Simulation summary

Compound & Space group & System & Functional & Remark & Result \\
\hline
NH$_{2}$/H-terminated AlN(10-10) (one NH$_{2}$ on each surface Al, one H on each surface N) & - & band of the Mo-O stretch of O bonded to Mo (mixed with the twist of NH2 bonded to Al and Mo; bend of NH bonded to three Al; the lower in wavenumber of 2 such; one mode per cell) at the reacting site after the step N-H* + MoO2Cl2 → N-MoO2Cl* + HCl, 0.9 nm² cell & DFT-PBEsol & not checked against measurements; the product may have lower forms & IR intensity per cell with the field normal to the surface 28 km/mol \\
bromine-doped ZnSe (F-43m) with a dopant concentration of 3.4×10²⁰ atoms/cm³ (1.56% of the selenium replaced) & - & periodic array of neutral dopants, at the undoped r2SCAN lattice, no spin-orbit coupling & DFT (r2SCAN) & not checked against measurements & change in VBM energy due to doping, with the host atom cores as reference -0.025 eV; Bloch spectral weight of the VB edge 97 %; Br share of the VB edge 0.3 %; E$_{C}$(doped) − E$_{C}$(undoped) with the host cores aligned -0.040 eV; unfolded spectral weight of the conduction band minimum 99 %; atom-projected weight of Br at the conduction band edge E$_{C}$ 0.6 % \\
fivefold-coordinated site on the α-AlF$_{3}$ (01-12) surface & - & ligand transfer F* + Al(C2H5)3 → C2H5* + AlF(C2H5)2, which hands C2H5 to a top Al atom (originally bonded to 5 F), 1.92 nm² cell & r²SCAN+rVV10 & - & zero-point vibrational energy correction to the barrier from the adsorbed state -0.01 eV; zero-point energy correction to the transition-state energy, relative to the separated reactants -0.01 eV; ΔZPE_ads (before reaction) 0 eV \\
amorphous InGaZnO$_{4}$ surface with 6.9 OH groups per nm² & - & band of the scissor of SiH2 bonded to N and O (one mode per cell) at the reacting site before the step O-H* + O-SiH2(NHtBu)* → (O)2SiH2* + tBuNH2 (earlier: SiH2(NHtBu)2 binds at O-H and loses NHtBu as tBuNH2), 1.2 nm² cell & rev-vdW-DF2 & not checked against measurements; one small patch, and a learned potential made the glass & IR intensity per cell with the field normal to the surface 0.3 km/mol \\
substitutional niobium impurity on a host site 0.7 Å below the stepped (321) face of molybdenum & - & - & r²SCAN+rVV10 on rescaled rev-vdW-DF2 geometries & the same calculation in rev-vdW-DF2 missed its lab check on pure metals & Nb_Mo defect formation energy with chemical potentials from solid Nb and solid Mo -0.56 eV; segregation energy E$_{seg}$ with respect to the same type of site at a depth of 4.0 Å (negative if this site is favoured) -0.15 eV \\
Al$_{7}$BN$_{8}$ & No. 8 & nickel substituting for aluminum (Ni$_{Al}$), an ordered alloy, on the 4b site with 4 N neighbours at a mean 1.90 Å & r²SCAN with HSE06 band edges & the carriers may be the host's own; a charge may not be stable; a further charge may be stable; this method missed its lab check & minimum stable charge state -3 e \\
polar orthorhombic (Pca21) ZrO2 with uncompensated vacancies on 3.12% of the O sites & - & (001) film at 0% biaxial strain, Zr32O62 cell, uniform polarization reversal with the polar and spacer layers swapping roles & r²SCAN+rVV10 & - & mean anion–cation relative displacement 0.586 Å; average dynamical charge per anion along the switching path -2.04 e \\
(101) surface of α-cristobalite SiO$_{2}$ with 4.9 Q³ silanols per nm² & - & reaction Zn-O-H* + Ti(OMe)4 → Zn-O-Ti(OMe)3* + MeOH (next cycle's ligand exchange; following O-H* + ZnMe2 → O-ZnMe* + CH4 and then O-ZnMe* + H2O → O-Zn(OH)* + CH4; the grafted Zn is bonded to one O and one OH of the surface), 1.63 nm² cell & HSE06-D3(BJ)//r²SCAN+rVV10 & not checked against measurements & energy change on reactant adsorption (adsorbed minus separated) -1.70 eV; energy of the separated products relative to the separated reactants -0.64 eV; energy of the adsorbed products relative to the separated reactants, prior to desorption -1.41 eV; desorption energy of the gaseous byproduct 0.77 eV \\
the reaction SiHF3* → SiHF2* + F* on Pt(111) & - & - & harmonic transition-state theory on r²SCAN+rVV10//rev-vdW-DF2 & the same calculation in rev-vdW-DF2 missed its lab check on barriers; it probably has a faster way to split; DFT didn't follow the whole path & log10(k$_{f}$/s⁻¹) at 200 °C 1.3; log10(k$_{f}$/s⁻¹) at 300 °C 3.1; log10(k$_{f}$/s⁻¹) at 400 °C 4.3; base-10 logarithm of the per-site reverse rate constant in s⁻¹ at 300 °C and unit coverages 11.8; reactive sticking coefficient at 300 °C (log10) -9.4 \\
amorphous In-Ga oxide (In:Ga = 2:1) & - & O atom (bonded to 3 Ga; to 1 In and 3 Ga without the defect; 2.64 Å from the defect) at an O vacancy with one H 4.1 Å away (charge -1; as H on metal; the missing O was bonded to 1 In and 2 Ga; the metals nearest to the vacant site are In at 1.6 Å, In at 1.6 Å, In at 2.9 Å, In at 3.2 Å and Ga at 3.5 Å) & HSE06 on r²SCAN geometries & such values missed their lab check; a learned potential made the glass; metals trap two of the electrons, and in HSE06 such forms are almost never as stable as charge +1 & electric quadrupole coupling constant C_Q of the O-17 nucleus 3.56 MHz \\
β-gallium oxide & - & iron substituting for gallium neighboring carbon substituting for oxygen (Fe$_{Ga}$–C$_{O}$), charge +3, spin 2, on the Ga site with 6 O at a mean 2.00 Å and the O site with 3 Ga at a mean 1.87 Å, about Cs symmetry, nucleus: O with 1 C at 1.29 Å and 1 Ga at 1.96 Å, 2.71 Å from the atom with the most spin, mean of 2 alike & hybrid DFT (HSE06) & - & ¹⁷O A$_{iso}$ -2.81 MHz; axial component of the ¹⁷O hyperfine tensor, (A∥ − A$_{iso}$)/2 -1.29 MHz; spin density integrated over the atom's Voronoi cell 0.022 electrons; s-orbital spin population in the atom's PAW sphere 0.001 electrons; PAW-sphere p spin population of the atom 0.017 electrons \\
W$_{54}$N$_{36}$O$_{10}$ in the amorphous state & - & melt-quenched & DFT-PBEsol & a learned potential made the glass & density (ρ) 14.1 g/cc \\